DFT results

In the lab, Ca2Al2O5 (Ima2) shows a density of 3.48 g/cm³ (orthorhombic, prepared at 2500 MPa, X-ray density). brownmillerite C2A was studied in r²SCAN, where its theoretical density equals 3.51 g/cm^3, its energy relative to the most stable decomposition products equals -1 meV per atom and its atomisation energy per atom equals 6.15 eV per atom.

Within r²SCAN, V3YO9 [C2/c] is found to have a theoretical density of 2.69 g/cm^3, an energy relative to the most stable decomposition products of 33 meV per atom and an atomisation energy per atom of 6.18 eV per atom.

Within RPA, on RPBE's structures, the (001) surface of K2Au3Pb [Pmma] (sites: 1) (remark: relaxed again to a volume 11% larger than its try's) is found to have a ΔE_O* (RPA) of 0.56 eV.

In the lab, ZnGeP2 (I-42d) shows a band gap of 2.2 eV (chalcopyrite, 0 K, direct). chalcopyrite ZGP [I-42d] was studied in HSE, where its theoretical band-gap energy equals 1.89 eV.

The point defect Ge_V in V4SnO12 [C2] was studied in r2SCAN, against HSE06's band edges, where its donor CTL below the CB minimum equals 2.45 eV, its acceptor transition level relative to the valence band maximum equals 1.79 eV, its deepest defect transition level, from the nearer of the VBM and CBM equals 1.79 eV, its defect-related photoluminescence (PL) peak energy equals 1.55 eV and its classical barrier for nonradiative carrier capture equals 0.46 eV.

Within r²SCAN, Ir7U4Ge6 [Im-3m] is found to have a volume of 17.6 A^3/atom.

The (001) surface plane of IrAc2 [Pnma] was studied in r²SCAN (remark: perhaps lowered by a distortion), where its E_surf equals 0.55 J/m2.

Within r2SCAN+rVV10, AlCdAgS3 [Cm] is found to have a theoretical band-gap energy of 1.38 eV.